[HSE06] F2O2U, Se replacing F in a sheet, 1-in-14 replacement (remark: doubtful: it includes the strain energy of another functional's geometry): substitution energy E_sub = 6.02 eV
[HSE06] BeCu2SiTe4 in I-42m, Mn replacing Cu, 1-in-8 replacement: substitution energy E_sub = 0.36 eV
[PBEsol] LaAu7Zn5 intermetallic in C2, Cu replacing Au (next to 9 Au, 1 La and 4 Zn), 1-in-14 replacement: substitution energy E_sub = 0.49 eV
[PBEsol] C2HfN5Zr6 in Imm2, B replacing C (next to 2 Hf and 4 Zr), 1-in-4 replacement: substitution energy E_sub = 0.81 eV
[HSE06] rock-salt CTa in Fm-3m, Cr replacing Ta, 1-in-16 replacement (remark: doubtful: it includes the strain energy of another functional's geometry): substitution energy E_sub = 1.82 eV
[r2SCAN] Ta4Ir5 intermetallic in I4/mmm, Pd replacing Ir (next to 6 Ir and 6 Ta), 1-in-15 replacement: substitution energy E_sub = 0.96 eV
[PBEsol] SnAs (tin arsenide), Al replacing As in a sheet, 1-in-18 replacement: substitution energy E_sub = 1.46 eV
[MACE-MPA-0 (machine-learned potential)] SrCa2Pt9 in R-3m, Zr substituting for Sr, 1 in 4: substitution energy E_sub = 0.57 eV
[SCAN+rVV10] eulytine (Bi4O12Si3), Sc replacing Bi, 1-in-8 replacement: substitution energy E_sub = -5.89 eV
[PBEsol] Pd12AuSn3 intermetallic in P4/mmm, Co replacing Pd (site 2 of 5), 1-in-24 replacement: substitution energy E_sub = 1.12 eV
[r2SCAN] SrCo2Al9 in P6/mmm, Au substituting for Co, 1 in 4: substitution energy E_sub = 1.65 eV
[LDA] BaYB12 (barium yttrium boride) in Fm-3m, K replacing Ba, 1-in-4 replacement (remark: doubtful: it includes the strain energy of another functional's geometry): substitution energy E_sub = 1.64 eV
[optPBE-vdW] HfTa2Cr8Al intermetallic in P3m1, Zr replacing Ta (next to 12 Cr, 3 Hf and 1 Ta), 1-in-6 replacement (remark: doubtful: it includes the strain energy of another functional's geometry): substitution energy E_sub = 0.37 eV
[SevenNet-0 (machine-learned potential)] InGa2N3 (indium gallium nitride) in Pmn2_1, Cd replacing In, 1-in-4 replacement: substitution energy E_sub = 1.68 eV
[PBEsol] Sc3AsS2 in C2/m, Ge substituting for As, 1 in 5: substitution energy E_sub = 0.97 eV
[PET-OMat-S (machine-learned potential)] Hg3S5Se3Zn5 in P3m1, I replacing Se (next to 4 Hg), 1-in-9 replacement: substitution energy E_sub = 0.18 eV
[r2SCAN] GeIr2Mg4Si in P-6m2, Bi replacing Ge, 1-in-4 replacement: substitution energy E_sub = 1.80 eV
[PET-OMat-S (machine-learned potential)] 211 MAX phase AlCTi2, Sb replacing Ti, 1-in-16 replacement: substitution energy E_sub = 4.42 eV
[SevenNet-l3i5 (machine-learned potential)] BeAg2SnTe4 (beryllium silver tin telluride) in I-42m, Hg replacing Ag, 1-in-8 replacement: substitution energy E_sub = -0.14 eV
[LDA] IrPt3 intermetallic in Pm-3m, Rh replacing Ir, 1-in-8 replacement (remark: doubtful: it includes the strain energy of another functional's geometry): substitution energy E_sub = -0.36 eV
[HSE06] MgCd2STe2 in P3m1, V substituting for Cd (next to 3 S and 1 Te), 1 in 8 (remark: doubtful: it includes the strain energy of another functional's geometry): substitution energy E_sub = 0.18 eV
[HSE06] Zr2TaMoC4 (zirconium tantalum molybdenum carbide) in P1, Nb replacing Ta, 1-in-4 replacement (remark: doubtful: the cells may differ in a second way, such as a distortion that only some of them made, so their differences needn't come from the stated change): substitution energy E_sub = 0.05 eV
[SevenNet-0 (machine-learned potential)] Ca2PtAu intermetallic in Amm2, Ni replacing Pt, 1-in-6 replacement: substitution energy E_sub = 1.66 eV
[PBEsol] Nb2C (niobium carbide) in P-3m1, Bi replacing Nb, 1-in-18 replacement: substitution energy E_sub = 3.84 eV
[HSE06] HNbS2, Te replacing S in a sheet, 1-in-18 replacement: substitution energy E_sub = 0.75 eV
[PET-OMat-S (machine-learned potential)] MnFe2Al intermetallic in I4/mmm, Mg replacing Mn, 1-in-8 replacement: substitution energy E_sub = 1.13 eV
[SOGGA11] TaCo3 intermetallic in P6_3/mmc, Cu replacing Co, 1-in-18 replacement (remark: doubtful: it includes the strain energy of another functional's geometry): substitution energy E_sub = 0.52 eV
[HSE06] ScVAu4 intermetallic in P4/mmm, Zn replacing Au (next to 5 Au, 4 Sc and 1 V), 1-in-16 replacement (remark: doubtful: the cells may be in different spin or electronic states, so their differences needn't come from the stated change): substitution energy E_sub = 0.50 eV
[PET-OMAD-S (machine-learned potential)] Pb8Se3Te5 in P2/m, Sb substituting for Te (site 1 of 3), 1 in 10: substitution energy E_sub = 0.98 eV
[HSE06] BiSbSc2 in P6_3/mmc, Cd replacing Sc, 1-in-16 replacement (remark: doubtful: it includes the strain energy of another functional's geometry): substitution energy E_sub = 2.70 eV
[PET-OMat-S (machine-learned potential)] S7TeVW3 in P3m1, Ga replacing W (site 1 of 3), 1-in-12 replacement (remark: doubtful: it includes the strain energy of another functional's geometry): substitution energy E_sub = 3.91 eV
[PBEsol] h-Al2Ti, Pt replacing Al (site 1 of 3), 1-in-24 replacement: substitution energy E_sub = -1.41 eV